Within MACE-MPA-0 (machine-learned potential), Al<sub>2</sub>Fe<sub>2</sub>Co (space group No. 12) (remark: doubtful: the cell and its end members may not have kept one structure) is found to have an energy of mixing from Fe4Co and Al4Co in the I4/m structure of -138.2 meV/atom.